Simulation summary

According to LAK on r2SCAN geometries, an O atom (bonded to 2 In, 1 Ga and 1 Zn; 3.77 Å from the defect) at an O vacancy (charge +2; the missing O was bonded to 1 In, 1 Ga and 1 Zn; nearest metals Ga at 1.7 Å, Zn at 2.4 Å, In at 2.9 Å, Zn at 3.1 Å and In at 3.6 Å) in amorphous InGaZnO<sub>4</sub> generated with a cooling rate of 270 K/ps (remark: such values missed their lab check; a learned potential made the glass; the structure isn't a minimum in HSE06) has a ¹⁷O NMR quadrupolar coupling parameter C_Q of 1.97 MHz.